First-principles data

Calculations on adsorbed CCHCO on Ru(0001) with rev-vdW-DF2 yield a shortest adsorbate-to-substrate C–Ru bond distance of 2.00 Å, a shortest adsorbate-to-substrate O–Ru bond distance of 2.12 Å, a d_max(C-C) within the adsorbate of 1.46 Å, an adsorbate C–H bond length of 1.10 Å and an adsorbate C–O bond length of 1.30 Å.